At the GFN1-xTB (tight binding) level, Cd1 Pb4 Te5 (I4/m) shows a shear modulus (Hill average) of 32.09 GPa, a Young's modulus (Hill average) of 84.18 GPa, an elastic constant C11 of 158.3 GPa, an elastic constant C12 of 28.56 GPa, an elastic constant C13 of 15.77 GPa and an elastic constant C33 of 242.8 GPa.

According to PET-OMAD-S (machine-learned potential), Hf2ZrTiSi2 (Fmm2) has a shear modulus (Hill average) of 80.44 GPa, a Young's modulus (Hill average) of 198.1 GPa, a Poisson's ratio (Hill average) of 0.231, a longitudinal speed of sound in a polycrystal of 5.161 km/s, a transverse speed of sound in a polycrystal of 3.052 km/s and an elastic Debye temperature of 386.2 K.

At the PET-MAD-S 1.6 (machine-learned potential) level, Cs1 Hg1 I6 In1 (P312) shows a shear modulus (Hill average) of 3.20 GPa, a Young's modulus (Hill average) of 8.81 GPa, an elastic constant C11 of 19.94 GPa, an elastic constant C12 of 11.91 GPa, an elastic constant C13 of 7.55 GPa and an elastic constant C33 of 16.31 GPa.

According to DFT-PBEsol, Al2 As2 In1 Sb1 (Cm) has a shear modulus (Hill average) of 30.35 GPa, a Young's modulus (Hill average) of 77.65 GPa, a highest zone-centre vibration of the computed cell of 347.6 cm⁻¹, a Poisson's ratio (Hill average) of 0.279, a Vickers hardness (empirical estimate) of 4.583 GPa and a longitudinal speed of sound in a polycrystal of 4.643 km/s.

According to EAM (force field), Au3 Mg2 Ni1 (R3̄m) has a shear modulus (Hill average) of 35.42 GPa, a Young's modulus (Hill average) of 96.13 GPa, an elastic constant C11 of 169.8 GPa, an elastic constant C12 of 94.74 GPa, an elastic constant C13 of 83.36 GPa and an elastic constant C33 of 151.2 GPa.

According to DFT-r2SCAN, Al1 N2 Sc1 (Cmmm) has a shear modulus (Hill average) of 171.5 GPa, a Young's modulus (Hill average) of 412.6 GPa, a Poisson's ratio (Hill average) of 0.203, a longitudinal speed of sound in a polycrystal of 10.53 km/s and a transverse speed of sound in a polycrystal of 6.431 km/s.

At the PET-OMat-S (machine-learned potential) level, Ni3 W1 Zn2 (P4/mmm) shows a shear modulus (Hill average) of 77.10 GPa, a Young's modulus (Hill average) of 201.4 GPa, an elastic constant C11 of 283.9 GPa, an elastic constant C12 of 112.6 GPa, an elastic constant C13 of 142.2 GPa and an elastic constant C33 of 206.3 GPa.

At the DFT-PBEsol level, Al1 Rb1 Se2 (I4/mcm) shows a shear modulus (Hill average) of 15.35 GPa, a Young's modulus (Hill average) of 38.31 GPa, an elastic constant C11 of 43.01 GPa, an elastic constant C12 of 12.78 GPa and an elastic constant C13 of 9.18 GPa.